Simulation summary

When the etch step (*Ge)2(*GeH)GeF + HCl(g) → (*Ge)2GeClF + *GeH2 (HCl breaking the Ge-Ge dimer bond) on Ge(100)-(2×1):H with one H per dimer atom (cell area 1.28 nm²) is calculated with r2SCAN+rVV10, the product Ge-Cl bond length (new bond) is 2.17 angstrom and the product Ge-H bond length (new bond) is 1.53 angstrom.